KAgAlF5 in Pmmm, +3.38% shear strain between [001] and [100] by PBEsol -> electron band mass 0.65 m0
K2ZnC2O6 in R-3m by PBEsol (remark: doubtful) -> electron band mass 0.65 m0
chalcopyrite-type NaPN2, -0.8% biaxial strain in the (001) plane by GLLB-SC -> electron band mass 0.87 m0
CaCd2As2 in P-3m1, -1.5% biaxial strain in the (0001) plane by r²SCAN -> electron band mass 0.08 m0
HfSnSi2O8 in I-4m2 by LDA -> electron band mass 0.42 m0
Ag3AsO3 in R3c by PBEsol -> electron band mass 1.21 m0
ScGa2PO7 in Cm, -1.5% uniaxial strain along [010] by LDA -> electron band mass 0.47 m0
ordered Ca0.5Sr0.5TiO3 in Amm2, -2% biaxial strain in the (001) plane by r2SCAN+D3(BJ)-ATM -> electron band mass 0.64 m0
HfGe2Si3N8 in C2 by r²SCAN -> electron band mass 0.45 m0
ScAlNb2O8 in Cm, on the lattice of LuAlNb2O8 by PBE -> electron band mass 1.26 m0
BaPbF4 in P4/nmm by LDA -> electron band mass 0.59 m0
Ge2N2O in Cmc21 by PBEsol -> electron band mass 0.32 m0